Simulation summary

Co$_{2}$AgAl (space group P3m1), (11-20) slab, 8.1 Å film / PET-OMat-S (machine-learned potential) / surface energy per unit area 1.20 J m⁻²